## ordered Ga0.5Al2.5N2P (P3m1)
r²SCAN0 results
calculated widest gap near the Fermi level: 0.903 eV
calculated gap between filled and empty levels: 0.903 eV

## Sc3VRu4 (P4/mmm)
HSE06 hybrid DFT results
calculated band gap: 0.00 eV

## double perovskite Ba2EuNbO6 (I4/m), neutral vacancy on the oxygen sublattice (6-fold site), simulation box of 30 atoms
r2SCAN meta-GGA results
spin polarisation near the Fermi level: 99.71 %
net spin moment of the cell: 20 μB

## MgCuP(11-20) surface (P63mc), 3.9 Å thick film
HSE12s results
calculated smallest direct gap: 0.867 eV